First-principles data

crystal & space group & system & method & remark & result \\
\hline
Ba$_3$YSb$_3$ & C2/c & Sr$_{\mathrm{Ba}}$ (4-fold site), 1 out of 12 & HSE06 & - & energy of substitution 0.15 eV \\
Ba2CuP2O8 & C2/m & (001) surface, 13.2 Å film & r2SCAN & not the ground state & maximum site-projected spin moment 0.695 μB \\
BeAg2SnTe4 & I-42m & Hg substitutional on Ag, 1 in 8 & r2SCAN & - & cell length a 6.153 Å; lattice parameter c 12.99 Å; average nearest-neighbor distance at the 4-coordinate dopant site 2.835 Å; change in cell volume per atom 1.239 % \\
Au$_5$Al (10$\bar{1}$0) surface & P$\bar{6}$2m & 12.9 Å thin film & PBEsol & - & average DOS within approximately ±0.2 eV of the Fermi level 0.336 states/eV per atom \\
MoReS$_3$Te & Pm & - & SOGGA & - & average DOS within approximately ±0.4 eV of the Fermi level 0.438 states/eV per atom \\
InSb$_2$S$_4$F & - & Mg$_{\mathrm{Sb}}$ (5-fold site) in a sheet, 1 out of 8 & EV93 & doubtful & ionization potential 5.34 eV \\
Cd2Zn3SeSTe3 & Cm & - & PBEsol & doubtful: the gap is so narrow that the bands may be crossed or inverted & calculated electronic band gap 0.12 eV \\
scheelite-type barium tungstate & I4$_1$/a & Ag$_{\mathrm{W}}$, 1 out of 4 & mBEEF & - & net spin magnetisation per cell 3 μB; maximum site-projected spin moment 0.639 μB \\